DFT results

AlN, Na in an interstitial position (Naᵢ), defect charge of +1 by PBEsol (partly with r2SCAN force constants) + T-matrix (remark: not checked against measurements; the defect's scattering is probably a little low; a charged defect's resonance can depend on the cell's size) → lowest resonance frequency in phonon scattering from the phase shifts, including broad resonances 6.7 THz
GaAs, W in an interstitial position (Wᵢ), neutral charge state by PBEsol (partly with r2SCAN force constants) + T-matrix (remark: not checked against measurements; from a small supercell, whose images affect the defect strongly; the force constants are rough) → lowest resonance frequency in phonon scattering from the phase shifts, including broad resonances 1.5 THz
zinc-blende BP [F-43m], Sn on B's site, charge +1 by HSE06 (partly with r2SCAN force constants) + T-matrix (remark: not checked against measurements; from a small supercell, whose images affect the defect strongly) → lowest resonance frequency in phonon scattering from the phase shifts, including broad resonances 3.7 THz
MgO, Sr atom occupying a Mg lattice site (SrMg), neutral charge state by r2SCAN + T-matrix (remark: not checked against measurements) → lowest resonance frequency in phonon scattering from the phase shifts, including broad resonances 5.1 THz